- unsupported (001) nanosheet comprising 6 cationic layers of orthorhombic Pca21-ZrO₂, polar direction c, 1×2 lateral cell, positive face capped with 2 OH⁻ and negative face with 2 H⁺, 2 Dy atoms on the Zr sublattice and 1 vacant O site per 53 Å² cell, dopants confined to the outermost cation layer of the negative-polarity face: one-shot HSE06 on r²SCAN+rVV10 orbitals and geometries (remark: not checked against measurements; sensitive to the arrangement of H; the k-mesh can miss a band edge; 4f levels left out) ionization energy (IE) of the surface toward which the polarization points 7.42 eV, IE of the P⁻ face 6.68 eV, electron affinity (positive polarization face) 2.37 eV, E_ea (negatively polarised face) 1.63 eV, theoretical energy gap (counting any surface states) 5.05 eV
- regular Si atom (as a self-trapping site) near the interface of HfO2/nitrided SiO2 on Si(001), 1.2 Å into the amorphous SiO2 from interface 2, the first interface of SiO2 with HfO2, at a site bonded to 4 O: HSE06 (remark: one site in one model) spin-only total magnetic moment of the supercell, charge state 0 0.00 μ_B
- reaction Rh(C2H4)2(acac)* → Rh(CH3C(O)CHC(CH2)O)(C2H4)2* + H* on Rh(211) precovered with 5.6 Al per nm², 1.78 nm² cell, acac: acetylacetonate: rev-vdW-DF2 (remark: this method missed its lab check on clean surfaces' barriers) E_TS relative to the gas-phase reactant -2.34 eV
- C on Si's site near the interface of nitrided SiO2 on the polar faces of 4H-SiC, 3.2 Å inside 4H-SiC at interface 1 with nitrided SiO₂ (Si face, (0001)): TASK (remark: one site in one model; the same calculation in HSE06 missed its lab check) Fermi level above the 4H-SiC VBM at which charge states +1 and 0 have equal formation energy 0.34 eV, Fermi level above the 4H-SiC VBM at which charge states 0 and -1 have equal formation energy 2.21 eV
- NbP (I41md), free-standing 0.67 nm thick (100) film, 4 atomic layers, with 2.6 Cl atoms/nm² adsorbed in an ordered layer on the top face: PBEsol on rescaled r²SCAN geometries DOS at E_F per conductor atom 0.568 states/(eV atom)
- amorphous indium gallium zinc oxide with an atomic ratio of In:Ga:Zn = 5:1:3, Zn atom (neighbours O at 1.94, 1.95 and 1.97 Å; H at 1.66 Å; nearest metal Zn at 2.77 Å; 1.66 Å from the defect) at an O vacancy holding two H (charge 0; as two H on metals; the missing O was bonded to 2 In and 2 Zn; nearest metals In at 2.1 Å, Zn at 2.3 Å, In at 2.4 Å, Zn at 2.6 Å and Zn at 3.7 Å): LAK ΔSCF on r²SCAN geometries (remark: not checked against measurements; a learned potential made the glass) Zn 2p XPS binding energy shift vs. the mean over Zn atoms in the defect-free film 0.23 eV
- α-Al₂O₃, La–Ca complex (La(Al)–Ca(Al)), charge 0, spin 1/2, about C1 symmetry, nucleus: O with 4 Al at 1.85 to 1.99 Å, 2.58 Å from the atom with the most spin: r²SCAN on HSE06 geometries C_Q(¹⁷O) 2.24 MHz, Voronoi atomic spin population ρ 0.026 electrons
- CH₃CH₂OH* dissociation to CH₂CH₂OH* + H* on Cl/Mo(110) with 8.9 Cl atoms/nm², cell cross-section 1.12 nm^2: harmonic transition-state theory on r²SCAN+rVV10//rev-vdW-DF2 (remark: the same calculation in rev-vdW-DF2 missed its lab check on clean surfaces' barriers; the layer rearranges into a higher form than its reference, and a lower one may exist) log10 k_f(200 °C) in s⁻¹ -5.6, log10 k_f(300 °C) in s⁻¹ -2.7, log10 k_f(400 °C) in s⁻¹ -0.7, common logarithm of the rate constant of the back reaction in s⁻¹ per site, at 300 °C and unit coverages 7.8, log10 of the reactive uptake coefficient at 300 °C, excluding site blocking by the layer -15.6